Simulation summary

monolayer Ca(OH)2 stacked on monolayer SiH by r2SCAN+rVV10 => interface binding energy 7.98 meV Å⁻², vdW gap width 1.62 Å, interface dipole Δ -0.0742 eV
monolayer SnSe2 stacked on monolayer HfNI by r2SCAN+rVV10 => interface binding energy 13.8 meV Å⁻², vdW gap width 3.71 Å, interface dipole Δ 0.0620 eV
monolayer MoTeS stacked on monolayer WSSe by r2SCAN+rVV10 => interface binding energy 18.0 meV Å⁻², vdW gap width 3.44 Å, interface dipole Δ 0.124 eV
MoSSe on Mo0.5W0.5Se2 by r2SCAN+rVV10 => interface binding energy 17.5 meV Å⁻², vdW gap width 3.54 Å, interface dipole Δ -0.0146 eV
monolayer MgBr2 stacked on monolayer MoSeTe by r2SCAN+rVV10 => interface binding energy 12.0 meV Å⁻², vdW gap width 3.83 Å, interface dipole Δ -0.0792 eV
monolayer Ca(OH)2 stacked on monolayer BiTeBr by r2SCAN+rVV10 => interface binding energy 9.77 meV Å⁻², vdW gap width 2.33 Å, interface dipole Δ -0.103 eV
monolayer WTeS stacked on monolayer BiTeBr by r2SCAN+rVV10 => interface binding energy 12.8 meV Å⁻², vdW gap width 3.39 Å, interface dipole Δ -0.0240 eV
monolayer PtSSe stacked on monolayer PtS2 by r2SCAN+rVV10 => interface binding energy 14.9 meV Å⁻², vdW gap width 3.39 Å, interface dipole Δ -0.102 eV